Computed values

Crystal & Space group & Functional & K$_{0}$ [GPa] & measured \\
\hline
BaAs$_{2}$Se$_{4}$ & Cc, #9 & r2SCAN+rVV10 & 24 & - \\
HfTiIr$_{2}$Cu$_{2}$Ga$_{2}$ & P$\bar{4}$m2, #115 & r2SCAN & 190 & - \\
Tl$_{2}$TiO$_{3}$ & Pnma, #62 & r2SCAN & 26 & - \\
CrFe$_{2}$PtN & P4/mmm, #123 & r2SCAN & 182 & - \\
CaAg2TiS4 & I-42m & r2SCAN & 52 & - \\
ScPdSi & P$\bar{6}$2m, #189 & r2SCAN & 141 & - \\
SrMgGe & P4/nmm, #129 & r2SCAN & 44 & - \\
Ti$_{5}$TaIn$_{2}$ & I4/mmm, #139 & r2SCAN & 112 & - \\
WO(PO$_{4}$) & C2/c, #15 & r2SCAN+U & 81 & - \\
ZnInCrS$_{4}$ & Imma, #74 & r2SCAN & 85 & - \\
CaAuSb & P63/mmc & r2SCAN & 59 & - \\
Hf$_{4}$AgZn & P4/mmm, #123 & r2SCAN & 119 & - \\
Nb$_{6}$SbTe & Pm$\bar{3}$, #200 & r2SCAN & 181 & - \\
La$_{2}$MgCu & P4/mmm, #123 & r2SCAN & 42 & - \\
FeZn$_{5}$ & Cmmm, #65 & r2SCAN & 109 & - \\
ScCu6Zn6 & Immm & r2SCAN & 121 & - \\
Mg$_{6}$RhPt$_{5}$ & Cmmm, #65 & r2SCAN & 131 & - \\
Ca$_{8}$IrIn$_{2}$ & C2/m, #12 & r2SCAN & 30 & - \\
Pd$_{3}$Al & P4/mbm, #127 & r2SCAN & 174 & - \\
KCeF4 & Pnma & r2SCAN+U & 62 & - \\
Nd$_{4}$N$_{2}$Te$_{3}$ & Pnma, #62 & r2SCAN+rVV10 & 57 & - \\
Cu$_{2}$HgIn$_{2}$S$_{5}$ & Cm, #8 & r2SCAN & 69 & - \\
Sr4GaSi3 & Pmm2 & r2SCAN & 43 & - \\
LaCuF$_{6}$ & R$\bar{3}$, #148 & r2SCAN & 22 & - \\
Ba$_{5}$(PO$_{4}$)$_{3}$Br & P6$_{3}$/m, #176 & r2SCAN & 65 & - \\
HfTe$_{5}$ & Cm, #8 & r2SCAN+rVV10 & 23 & - \\
HfZrRhCu & Amm2, #38 & r2SCAN & 147 & - \\
BaLaPd$_{2}$As$_{2}$ & P$\bar{3}$m1, #164 & r2SCAN & 79 & - \\
B1 ZrN & - & r2SCAN & 264 & bulk modulus 248 GPa \\
C3H10BF4N & P21/m & r2SCAN+rVV10 & 17 & - \\
Pt$_{5}$Cu$_{4}$Zn & P4/mmm, #123 & r2SCAN & 211 & - \\
La$_{2}$Ni$_{4}$AgSi$_{3}$ & P$\bar{4}$m2, #115 & r2SCAN & 125 & - \\